Calculations on the reaction Si-H + HF → Si-F + H2 of one molecule with one Si-H bond in hydrogenated amorphous silicon carbide (SiC:H) with 42% H (modelled as Si40C44H60) (at one 1.5 Å bond picked for a low product, with the attacked Si bonded to 1 H and 3 C, and the leaving H to 1 Si) with transition-state theory on r²SCAN+rVV10 (remark: not checked against measurements; the glass is a bond-switching model; no tunnelling or back reaction) yield a log₁₀ A (pre-exponential factor A in s⁻¹, with zero-point correction, 900 °C) of 12.5. With transition-state theory on r²SCAN+rVV10, we obtain for the reaction Si-H + H2S → Si-SH + H2 of one molecule with one Si-H bond in amorphous SiCN:H with a hydrogen content of 39 at.% (simulation cell Si$_{36}$N$_{22}$C$_{28}$H$_{54}$) (at one 1.5 Å bond picked for a low product, with the attacked Si bonded to 1 H, 1 N and 2 C, and the leaving H to 1 Si) (remark: not checked against measurements; the glass is a bond-switching model; no tunnelling or back reaction) a log₁₀ A (pre-exponential factor A in s⁻¹, with zero-point correction, 25 °C) of 12.2, a log10 rate coefficient (s⁻¹, molecule already at the bond, 400 °C) of -4.7, a log₁₀ k$_{eff}$ (effective rate per bond in s⁻¹, equilibrium with 1 bar gas, 400 °C) of -7.3, a log₁₀ A (pre-exponential factor A in s⁻¹, with zero-point correction, 400 °C) of 11.5, a log10 rate coefficient (s⁻¹, molecule already at the bond, 900 °C) of 2.0 and a log₁₀ k$_{eff}$ (effective rate per bond in s⁻¹, equilibrium with 1 bar gas, 900 °C) of -1.6. With transition-state theory on r²SCAN+rVV10, we obtain for the reaction Si-O + H2O → Si-OH + H-O of one molecule with one Si-O bond in amorphous SiO_x (x = 1.5) in a supercell of composition Si$_{44}$O$_{66}$ (at one 1.65 Å bond picked for a low transition state, with the attacked Si bonded to 3 O and 1 Si, and the leaving O to 2 Si at an angle of 121° to the bond) (remark: not checked against measurements; the glass is a bond-switching model; the highest of 2 saddles; no tunnelling or back reaction) a log₁₀ A (pre-exponential factor A in s⁻¹, with zero-point correction, 900 °C) of 12.6. Calculations on the reaction Si-O + NH3 → Si-NH2 + H-O of one molecule with one Si-O bond in amorphous phase of SiO$_{2}$ (at one 1.63 Å bond picked for a low transition state, with the attacked Si bonded to 4 O, and the leaving O to 2 Si at an angle of 143° to the bond) with transition-state theory on r²SCAN+rVV10 (remark: not checked against measurements; a learned potential made the glass; other bonds change too; includes the molecule's move from another atom, where it may react more easily; no tunnelling or back reaction) yield a log₁₀ A (pre-exponential factor A in s⁻¹, with zero-point correction, 25 °C) of 14.1, a log10 rate coefficient (s⁻¹, molecule already at the bond, 400 °C) of 5.8, a log₁₀ A (pre-exponential factor A in s⁻¹, with zero-point correction, 400 °C) of 13.2, a log10 rate coefficient (s⁻¹, molecule already at the bond, 900 °C) of 8.7 and a log₁₀ A (pre-exponential factor A in s⁻¹, with zero-point correction, 900 °C) of 13.0. With transition-state theory on r²SCAN+rVV10, we obtain for the reaction Si-O + H2O → Si-OH + H-O of one molecule with one Si-O bond in P2O5-SiO2 glass with an atomic ratio Si:P of 8:1 (model composition Si$_{32}$P$_{4}$O$_{74}$) (at one 1.6 Å bond picked as typical, with the attacked Si bonded to 4 O, and the leaving O to 2 Si at an angle of 161° to the bond) (remark: not checked against measurements; the glass is a bond-switching model; no tunnelling or back reaction) a log₁₀ A (pre-exponential factor A in s⁻¹, with zero-point correction, 900 °C) of 10.6. With transition-state theory on r²SCAN+rVV10, we obtain for the reaction Hf-O + H2 → Hf-H + H-O of one molecule with one Hf-O bond in amorphous HfSiO4 (at one 2.06 Å bond picked as typical, with the attacked Hf bonded to 6 O, and the leaving O to 3 Hf at angles of 111° and 115° to the bond) (remark: not checked against measurements; a learned potential made the glass; other bonds change too; the attacked bond doesn't fully break; no tunnelling or back reaction) a log₁₀ A (pre-exponential factor A in s⁻¹, with zero-point correction, 25 °C) of 12.3, a log₁₀ A (pre-exponential factor A in s⁻¹, with zero-point correction, 400 °C) of 12.3 and a log₁₀ A (pre-exponential factor A in s⁻¹, with zero-point correction, 900 °C) of 12.2. Calculations on the reaction Si-H + HF → Si-F + H2 of one molecule with one Si-H bond in hydrogenated amorphous silicon, with 10% H (modelled as H12Si108) (at one 1.5 Å bond picked as typical, with the attacked Si bonded to H at 1.50, Si at 2.30, Si at 2.30 and Si at 2.36 Å, and the leaving H to 1 Si) with transition-state theory on r²SCAN+rVV10 (remark: not checked against measurements; a learned potential made the glass; no tunnelling or back reaction) yield a log₁₀ A (pre-exponential factor A in s⁻¹, with zero-point correction, 25 °C) of 13.0, a log10 rate coefficient (s⁻¹, molecule already at the bond, 400 °C) of 0.2, a log₁₀ A (pre-exponential factor A in s⁻¹, with zero-point correction, 400 °C) of 12.2, a log10 rate coefficient (s⁻¹, molecule already at the bond, 900 °C) of 5.0 and a log₁₀ A (pre-exponential factor A in s⁻¹, with zero-point correction, 900 °C) of 11.9. Calculations on the reaction B-C + H2 → B-H + H-C of one molecule with one B-C bond in amorphous Si$_{28}$B$_{24}$N$_{54}$C$_{8}$H$_{10}$ cell representing SiBCN with 8 at.% H (at one 1.64 Å bond picked for a low transition state, with the attacked B bonded to 1 N and 2 C, and the leaving C to 2 B and 2 Si at angles of 91°, 117° and 121° to the bond) with transition-state theory on r²SCAN+rVV10 (remark: not checked against measurements; the glass is a bond-switching model; other bonds change too; no tunnelling or back reaction) yield a log₁₀ A (pre-exponential factor A in s⁻¹, with zero-point correction, 25 °C) of 8.7, a log₁₀ A (pre-exponential factor A in s⁻¹, with zero-point correction, 400 °C) of 9.1 and a log₁₀ A (pre-exponential factor A in s⁻¹, with zero-point correction, 900 °C) of 9.1. With transition-state theory on r²SCAN+rVV10, we obtain for the reaction Si-O + H2O → Si-OH + H-O of one molecule with one Si-O bond in amorphous phase of MgSiO$_{3}$ (at one 1.62 Å bond picked as typical, with the attacked Si bonded to 4 O, and the leaving O to 2 Si at an angle of 122° to the bond) (remark: not checked against measurements; a learned potential made the glass; other bonds change too; the highest of 2 saddles; includes the molecule's move from another atom, where it may react more easily; rough, as the saddle's unstable mode wasn't resolved; the attacked bond doesn't fully break; no tunnelling or back reaction) a log₁₀ A (pre-exponential factor A in s⁻¹, with zero-point correction, 25 °C) of 13.6, a log₁₀ A (pre-exponential factor A in s⁻¹, with zero-point correction, 400 °C) of 13.1 and a log₁₀ A (pre-exponential factor A in s⁻¹, with zero-point correction, 900 °C) of 13.0. With transition-state theory on r²SCAN+rVV10, we obtain for the reaction Si-O + H2O → Si-OH + H-O of one molecule with one Si-O bond in low-k organosilicate glass (SiCOH) with a 1:3 CH3:Si ratio (Si$_{30}$C$_{10}$O$_{55}$H$_{30}$ supercell) (at one 1.64 Å bond picked for a low transition state, with the attacked Si bonded to 3 O and 1 C, and the leaving O to 2 Si at an angle of 124° to the bond) (remark: not checked against measurements; the glass is a bond-switching model; no tunnelling or back reaction) a log₁₀ A (pre-exponential factor A in s⁻¹, with zero-point correction, 25 °C) of 12.9, a log10 rate coefficient (s⁻¹, molecule already at the bond, 400 °C) of 3.9, a log₁₀ k$_{eff}$ (effective rate per bond in s⁻¹, equilibrium with 1 bar gas, 400 °C) of 0.5, a log₁₀ A (pre-exponential factor A in s⁻¹, with zero-point correction, 400 °C) of 11.9, a log10 rate coefficient (s⁻¹, molecule already at the bond, 900 °C) of 7.0 and a log₁₀ k$_{eff}$ (effective rate per bond in s⁻¹, equilibrium with 1 bar gas, 900 °C) of 2.5. Calculations on the reaction Si-H + HF → Si-F + H2 of one molecule with one Si-H bond in amorphous hydrogenated silicon-rich nitride (SiN:H) with 13 atomic percent hydrogen (simulation cell Si$_{52}$N$_{56}$H$_{16}$) (at one 1.48 Å bond picked as typical, with the attacked Si bonded to 1 H, 2 N and 1 Si, and the leaving H to 1 Si) with transition-state theory on r²SCAN+rVV10 (remark: not checked against measurements; the glass is a bond-switching model; no tunnelling or back reaction) yield a log₁₀ A (pre-exponential factor A in s⁻¹, with zero-point correction, 900 °C) of 13.0. With transition-state theory on r²SCAN+rVV10, we obtain for the reaction Si-O + HF → Si-F + H-O of one molecule with one Si-O bond in SiO$_{2}$ glass with six Si atoms per OH group (represented by Si$_{36}$O$_{75}$H$_{6}$) (at one 1.64 Å bond picked for a low transition state, with the attacked Si bonded to 4 O, and the leaving O to 2 Si at an angle of 120° to the bond) (remark: not checked against measurements; the glass is a bond-switching model; no tunnelling or back reaction) a log₁₀ A (pre-exponential factor A in s⁻¹, with zero-point correction, 25 °C) of 13.3, a log10 rate coefficient (s⁻¹, molecule already at the bond, 400 °C) of 5.0, a log₁₀ A (pre-exponential factor A in s⁻¹, with zero-point correction, 400 °C) of 12.7, a log10 rate coefficient (s⁻¹, molecule already at the bond, 900 °C) of 8.1 and a log₁₀ A (pre-exponential factor A in s⁻¹, with zero-point correction, 900 °C) of 12.5.